Simulation summary

1. 4H-SiC crystal grown in hydrogen (10^−1 bar, 2200 °C, anion share 1) with Al incorporated at 10^20.45 cm⁻³: r2SCAN (remark: hydrogen from H2 or its compound with the anion, whichever gives it the lower chemical potential) log10 of the holes per cm³ 20.45, acceptor level 0.160 eV, log10 of the solubility per cm³ 20.65, supersaturation -0.203 eV
2. TlBi(PO<sub>4</sub>)<sub>2</sub> [I-4m2]: r2SCAN volume 12.6 Å³/atom
3. LiSi2As3 [Cc]: r2SCAN density 3.73 g/cm³, energy above competing phases 32 meV/atom, cohesive energy 3.52 eV/atom
4. +0.45%-strained Si with Ga concentration 1×10¹³ cm⁻³: effective-mass theory with HSE06 parameters and dopant level, in ionisation statistics freeze-out temperature 51.1 K
5. URh2Cd2 [I4/mmm]: r2SCAN (remark: the magnetic order is undecided) net moment 0.40 μB/atom
6. TlLaTeSe (11-20) [P3m1]: r2SCAN+rVV10 surface energy 0.65 J/m2
7. Sr3B2N4 [Pm-3m]: r2SCAN net moment 0.00 μB/atom
8. F–Si(O)–CH2–Si–F dimers at +2% strain: PBE strain and crowding energy 0.77 eV per dimer, ionisation energy 5.37 eV
9. HfO2: polar orthorhombic HfO2 with 1 N, 1 Ti and 1 H added, and 1 Hf and 2 O removed, in charge state +2, structure 6ea8f5: PBEsol energy from the start -0.77 eV
10. ZrO2: monoclinic ZrO2 with 1 Cl, 1 Nb and 1 O added, and 1 Zr removed, structure 98caac: PBEsol energy from the start -0.61 eV
11. MoS<sub>2</sub> monolayer with 2 Mo and 1 Pd atoms added (configuration 547479): r2SCAN energy from the start -3.91 eV
12. L21 Rh<sub>2</sub>CuSn (110): PET-MAD, on a structure that it relaxed and DFT didn't adsorption energy of O by a learned potential, which relaxed the structure 0.75 eV, adsorption energy of OH by a learned potential, which relaxed the structure 0.05 eV, adsorption energy of O less that of OH by a learned potential, which relaxed the structure 0.69 eV